First-principles data

Crystal	Space group	Method	Result
trigonal TlBaIO6	P312	HSE06	calculated min. direct gap 3.40 eV; calculated band gap with SOC 3.37 eV; density 6.25 g/cm³; decomposition energy (negative if stable) -22 meV/atom
C40 TaSi2	-	r2SCAN	net magnetic moment μ 0.00 μB per atom